Ca2CoTiO6 in P21/c by r²SCAN+U -> average QTAIM atomic volume of Ca 11.0 Å^3, average QTAIM atomic volume of Co 6.6 Å^3, average QTAIM atomic volume of Ti 6.7 Å^3, average QTAIM atomic volume of O 11.7 Å^3
Sc3Rh4In in R-3m by DFT-r2SCAN -> lightness (L*) 72, redness (a*) 6, CIELAB b* 9, C* (CIELAB color) 11
Pt2NiF11 in Ibam by r²SCAN+U+rVV10 -> DOS at E_F 0.64 per eV per atom
Zn2Rh4TiGe in P4/mmm by DFT-r2SCAN -> atomic volume 14 Å³/atom
IrPS in P2_1/c by r²SCAN shifted to the HSE06 gap -> refractive index extrapolated to infinite wavelength 3.45, high-frequency relative permittivity 11.9, index of refraction at 589 nm 3.83, long-wavelength birefringence 0.037, birefringence value (Δn) at λ = 589 nm 0.137, energy at which direct absorption first reaches 1 per micrometre 2.53 eV
CaMn2Al9 in P6/mmm by DFT-r2SCAN -> main component V_zz of the EFG tensor at Ca 2.89 ×10²¹ V/m², EFG asymmetry parameter η at the Ca site 0.03, abs(C_Q) for Ca 2.85 MHz, frequency of the uppermost Ca NQR line 0.611 MHz, main component V_zz of the EFG tensor at Mn 1.71 ×10²¹ V/m², EFG asymmetry parameter η at the Mn site 0.20
Ni2Fe3TiP6O24 in R3 by r²SCAN+U -> worst-axis resistivity scaling figure of merit ρ_0 × λ 158 ×10⁻¹⁶ Ω m², charge-current spin polarization P_j 31 %
SrCaRuO4 in I4mm by DFT-r2SCAN -> R(450 nm) 18 %, R(550 nm) 20 %, R(633 nm) 13 %, R(650 nm) 13 %
Ir4RhNb5 in P4/mmm by DFT-r2SCAN -> DOS at E_F 0.77 per eV per atom
Zn2La4O in I4/mmm by DFT-r2SCAN -> bulk elastic modulus 58 GPa
La2Ni2Al in P4/mbm by DFT-r2SCAN -> Ni–Ni nearest-neighbor distance 2.56 Å, La–Ni nearest-neighbor distance 2.84 Å, Ni–Al nearest-neighbor distance 2.92 Å
Al4Pt4Y3 in Immm by DFT-r2SCAN -> absorption cross section per unit volume of a small sphere in water from 400 to 700 nm 20 μm²/μm³, absorption cross section per unit volume of a small sphere in water from 700 to 1350 nm 5.0 μm²/μm³
Er3Ni7B2 in P63/mmc by DFT-r2SCAN -> average Bader charge of Er 1.44 e, average Bader charge of Ni -0.52 e, average Bader charge of B -0.35 e
AlCr8Ti3 in R3m by DFT-r2SCAN -> Cr–Cr nearest-neighbor distance 2.38 Å, Cr–Al nearest-neighbor distance 2.80 Å, Ti–Cr nearest-neighbor distance 2.80 Å
BiSn2In8 in C2/m by DFT-r2SCAN -> average QTAIM atomic volume of In 26.8 Å^3, average QTAIM atomic volume of Sn 28.6 Å^3, average QTAIM atomic volume of Bi 34.7 Å^3
Sm2As4O9 in P-1 by DFT-r2SCAN -> ratio of bulk modulus to shear modulus 1.39, compressional wave velocity 3.73 km/s, transverse speed of sound 2.26 km/s, average sound velocity 2.50 km/s, Debye temperature (Θ_D) 299 K, lower limit of lattice thermal conductivity 0.74 W/m-K